Calculated properties

## wolframite-type MgMoO4(001) in P2/c, 4.9-Å-thick slab
PET-MAD-S 1.6 (machine-learned potential) results
E_surf: 0.72 J m⁻²

## tetragonal CdSn4Se5(100) in I4/m, 9.3-Å-thick slab
PET-MAD-S 1.6 (machine-learned potential) results
E_surf: 0.29 J m⁻²